First-principles data

## Pb4 Se2 Sn1 Te3 (space group R3m), -3% (0001) biaxial strain
MACE-MPA-0 (machine-learned potential) results
lowest optical phonon at the zone centre (negative if imaginary): 30.15 cm⁻¹

## Cu6 Ge1 Pd1 (space group P-6m2)
r2SCAN results
phonon-limited resistivity at 300 K: 8.8 μΩ cm

## Cs1 Ir3 Rb2 S6 (space group Cm), (001) biaxial strain, ε∥ = +2%, ε⊥ = 0
PET-MAD-S 1.6+D3(BJ) (machine-learned potential) results
energy relative to the unstrained cell: 10.38 meV/atom
mean in-plane stress, positive in tension: 3.731 GPa

## Cu1 Ge1 P2 (space group I-42d)
LDA results
remark: without LO-TO splitting
highest zone-center phonon: 367 cm⁻¹